LiTi13Al26 (Pmmm) was studied in DFT (r2SCAN), where its maximum on-site magnetic moment equals 0.89 μB, its saturation magnetization equals 0.02 T, its modulus of the electron spin polarization P(E$_F$) equals 1 % and its energy advantage of parallel spin alignment over the best alternative arrangement equals 47 meV per magnetic atom.
MoSn$_5$Cd$_6$Cu$_{12}$Te$_{18}$Se$_5$Br (P1) was studied in r²SCAN+rVV10 (remark: the magnetic order is undecided), where its maximum on-site magnetic moment equals 2.13 μB, its saturation magnetization equals 0.03 T and its energy advantage of parallel spin alignment over the best alternative arrangement equals 0.0 meV per magnetic atom.
In$_2$TiZr (I4/mmm) was studied in DFT (r2SCAN), where its maximum on-site magnetic moment equals 0.87 μB, its saturation magnetization equals 0.00 T, its modulus of the electron spin polarization P(E$_F$) equals 0.00 % and its energy advantage of parallel spin alignment over the best alternative arrangement equals -36 meV per magnetic atom.
Y$_{11}$NaC$_6$ (R-3m) was studied in DFT (r2SCAN) (remark: the magnetic order is undecided), where its maximum on-site magnetic moment equals 0.10 μB, its saturation magnetization equals 0.00 T and its modulus of the electron spin polarization P(E$_F$) equals 63 %.
Hf3RhB5 (Cmcm) was studied in DFT (r2SCAN) (remark: the magnetic order is undecided), where its maximum on-site magnetic moment equals 0.30 μB, its saturation magnetization equals 0.05 T, its modulus of the electron spin polarization P(E$_F$) equals 1 % and its energy advantage of parallel spin alignment over the best alternative arrangement equals -0.1 meV per magnetic atom.
Ga$_{15}$AgY$_{16}$O$_{48}$ (P-1) was studied in r²SCANh (remark: the magnetic order is undecided), where its maximum on-site magnetic moment equals 0.80 μB and its saturation magnetization equals 0.03 T.
Ta2W6CoAl (Pmma) was studied in DFT (r2SCAN), where its maximum on-site magnetic moment equals 1.06 μB, its saturation magnetization equals 0.00 T, its modulus of the electron spin polarization P(E$_F$) equals 0.00 % and its energy advantage of parallel spin alignment over the best alternative arrangement equals -36 meV per magnetic atom.
NiMnSi (P-62m) was studied in DFT (r2SCAN) (remark: the magnetic order is undecided), where its maximum on-site magnetic moment equals 3.31 μB, its saturation magnetization equals 1.05 T, its modulus of the electron spin polarization P(E$_F$) equals 15 % and its energy advantage of parallel spin alignment over the best alternative arrangement equals 1 meV per magnetic atom. Measurements on NiMnSi (orthorhombic Co2P type, Pnma) find a saturation moment per atom of 0.837 μB (powder, Faraday method).